tetragonal Co3Ir2 (space group I4/mmm, no. 139) was studied in DFT-LDA, where its density of states N(E) averaged over approximately E_F ± 0.2 eV equals 1.228 states/eV per atom, its spin polarisation of the electronic states near the Fermi level equals -24.44 % and its maximum site-projected spin moment equals 1.603 Bohr magnetons.
P_S in cubic Ag4TeO4S (space group P2_13, no. 198) (1 in 4) was studied in r2SCAN meta-GGA, where its computed largest gap near E_F equals 1.091 eV and its computed ε(lowest unoccupied) − ε(highest occupied) equals 0.000 eV.